First-principles data

r2SCAN gives F on N's site next to F on N's site in wurtzite GaN in P63mc (charge 0) (remark: such values missed their lab check, which had only other elements) a Ga 2p initial-state CLS (binding-energy scale, perfect-crystal reference) of one atom at a distance of 4.4 Å from the defect centre of 0.08 eV.

r2SCAN gives a silicon-on-gallium substitution (Si_Ga) in gallium(III) arsenide (charge state +1) (remark: such values missed their lab check, which had only other elements; one k-point can split like atoms by about 0.3 eV) an initial-state Ga 2p core-level shift (CLS) in binding energy vs. pristine bulk, mean over 11 atoms 4.0 Å from the defect centre of 0.30 eV.